First-principles data

Cs2H4AsPO8 (Pm)
functional: DFT-PBEsol
volume: 14.7 Å³/atom

(10-10)-oriented hexagonal-diamond Ge surface (P63/mmc), H-capped slab of thickness 10.4 Å
functional: PET-OMat-S+D3(BJ) (machine-learned potential)
surface energy relative to the bulk and H2 molecules: 0.395 J/m²

GeO8SiSn2 (Immm)
functional: SevenNet-l3i5 (machine-learned potential)
shear modulus (Hill average): 110.7 GPa
Young's modulus (Hill average): 281.8 GPa
highest zone-centre vibration of the computed cell: 775.0 cm⁻¹
energy of mixing from SnGeO4 and SnSiO4 in the Cmmm structure: 5.242 meV/atom

α-OSn (P4/nmm), two-dimensional crystal, layer count 1
functional: rev-vdW-DF2
cleavage energy: 0.41 J/m2